1. monoclinic HfO2, Ca at the Hf position paired with W at the Hf position (Ca_Hf–W_Hf), charge -1, spin 1/2, about C1 symmetry, nucleus: W with 7 O at 1.90 to 2.22 Å, part of the defect and with the most spin: DD-PBE0 on HSE06 geometries net unpaired spin inside the atomic Voronoi polyhedron 0.740 electrons